First-principles data

DFT-r2SCAN predicts that K3NaOsO6 [R-3c] has an effective mass of holes in the a–b plane of 12 mₑ and a hole effective mass along c of 10 mₑ.

DFT-r2SCAN gives CdK2O6Se2 [R-3m, #166] a density-of-states mass of conduction electrons of 0.78 mₑ, a NC (300 K) of 1.7e+19 cm⁻³, a CB1–CB2 separation of 0.48 eV, a hole mass of 9.1 mₑ, a hole density-of-states effective mass of 18 mₑ and an effective valence band density of states (300 K) of 1.8e+21 cm⁻³.